Simulation summary

LDA gives GaSc2PO7 (Cm) a ΔEf of -3.2 eV/atom.
PBEsol gives La5LiSi4 (Amm2) a ΔEf of -0.5 eV/atom.